First-principles data

formula & case & theory & remark & calculated VBM–CBM gap (counting any defect levels) [eV] \\
\hline
layered hexagonal phase of GaN containing zinc at 4.17% and hafnium at 4.17% of the cation sites, constrained to stay flat & stress-free, one quasi-random Ga44Zn2Hf2N48 cell & r2SCAN+rVV10 & the same calculation in HSE06 missed its lab check & 1.83 \\